{"compound": "alpha-quartz SiO2", "space_group": "P3121", "system": "+3% biaxial strain in (0001), no Poisson relaxation", "method": "non-SCC DFTB (tight binding)", "energy relative to the unstrained structure [meV atom⁻¹]": 4.988, "⟨σ∥⟩ (tension positive) [GPa]": 2.059}
{"compound": "ScAuGe", "space_group": "P63mc", "system": "under biaxial strain of -0.5% in the (0001) plane", "method": "GGA-PBEsol", "energy relative to the unstrained structure [meV atom⁻¹]": 0.794, "⟨σ∥⟩ (tension positive) [GPa]": -1.410}